Simulation summary

splitting of the silicon–hydrogen bond of SiH(SiH3)2–H (a cluster mimicking silicon) by HF dissolved in water, 1 M etchant, no further explicit water, direct path not via an adduct
functional: LC-ωPBE-D3(BJ)/SMD//B3LYP-D4
remark: this method missed its lab check
Gibbs energy barrier at 25 °C (largest rise from the reactants or any minimum reached first): 171.4 kJ/mol
log10 of the Eyring rate per bond in s⁻¹ (25 °C, 1 mol/L of etchant): -17.2

neutral Al–P bond hydrolysis in Al(OH)2(H2O)–PH2 (AlP cluster model) in water, 3 further explicit waters, in pure water, an alternative to the lowest path found, hydrolysis
functional: r2SCAN-D4/SMD//B3LYP-D4
remark: this method missed its lab check; the metal has fewer neighbors than in many solids, so may react far more easily than its film; the metal may hold too few waters; ωB97M-V's barriers on metals are below measured ones
Gibbs energy barrier at 25 °C (largest rise from the reactants or any minimum reached first): 33.9 kJ/mol

cleavage of the Si–O bond by aqueous OH⁻ in the SiF3-OSiH3 cluster model of SiO2, no further explicit solvent waters, etchant at 1 M, associative pathway
functional: LC-ωPBE-D3(BJ)/SMD//B3LYP-D4
remark: this method missed its lab check; with so few waters the barrier may be far off
Gibbs energy barrier at 25 °C (largest rise from the reactants or any minimum reached first): 97.8 kJ/mol
log10 of the Eyring rate per bond in s⁻¹ (25 °C, 1 mol/L of etchant): -4.3

Ta-O bond breaking by HF(aq) in Ta2O5 modeled as a TaO(OH)2-OTaO(OH)2 cluster, 3 additional explicit water molecules, 1 M etchant, pathway in which the metal first binds the incoming group
functional: ωB97M-V/SMD//B3LYP-D4
remark: this method missed its lab check; the metal has fewer neighbors than in many solids, so may react far more easily than its film; the metal may hold too few waters; ωB97M-V's barriers on metals are below measured ones; forms with a further bridge, which can be much lower, were left out
Gibbs energy barrier at 25 °C (largest rise from the reactants or any minimum reached first): 73.5 kJ/mol
log10 of the Eyring rate per bond in s⁻¹ (25 °C, 1 mol/L of etchant): -0.1